Calculated properties

Ti<sub>4</sub>Ga<sub>3</sub>Al (space group Pmm2), cell parameters taken from Zr<sub>4</sub>Ga<sub>3</sub>Al by PBEsol -> bulk modulus B<sub>0</sub> 51 GPa
Li<sub>2</sub>MnGeSe<sub>4</sub> (space group I-42m), up-up-down spin configuration by r2SCAN50 -> calculated band gap E<sub>g</sub> 5.00 eV
Pb<sub>2</sub>SiC (space group R3m) by PBEsol (remark: without LO-TO splitting) -> highest phonon wavenumber at q = 0 (without LO–TO splitting) 791 cm-1
CsGaO<sub>2</sub> (space group Fd-3m) by r²SCAN -> mass density 5.242 g/cc, mean nearest-neighbor separation 2.237 Å, lattice constant a 8.409 Å, average nearest-neighbor distance at the 4-coordinate Ga site 1.821 Å